Simulation summary

Formula & Symmetry & Case & Functional & Remark & Result \\
\hline
Ni1 Ru4 Y5(110) surface & P4/mmm & film thickness 4.8 Å & r2SCAN & - & surface energy σ 1.37 J m⁻² \\
Au1 Bi1 Te1(001) surface & P2$_{1}$3 & film thickness 10.3 Å & r2SCAN & - & electron affinity (EA) 4.32 eV \\
double perovskite LiLa$_{2}$MoO$_{6}$ & - & - & PBEsol & - & calculated largest energy gap near the Fermi level 2.335 eV; calculated gap between the highest occupied and lowest unoccupied levels 0.000 eV \\
Ga2 Mg6 Mn1 & - & (10$\bar{1}$0)-oriented slab, approximately 14 Å thick, indexed in the unit cell of the ordered structure & BEEF-vdW & not the ground state & electron work function 3.98 eV \\
Se3 Sr1 Zr1(010) surface & Pnma & film thickness 7.9 Å & PBEsol & - & IP 5.28 eV \\
P2 Ti1 W1 & P$\bar{3}$m1 & neutral antisite Ti on the W sublattice (Ti$_{\mathrm{W}}$), 36-atom supercell, elemental reference states & PET-MAD-S 1.6 (machine-learned potential) & - & formation energy E$_{f}$ -1.99 eV \\
Ca1 Cu1 In1 & P$\bar{6}$2m & - & PET-OMat-S (machine-learned potential) & - & min. optical phonon freq. at Γ (imag. as negative) 70.43 cm-1 \\
Cl5 Cs4 Tl1(110) surface & I4 & film thickness 7.6 Å & LDA & doubtful: it includes the strain energy of another functional's geometry & surface energy σ 0.21 J m⁻² \\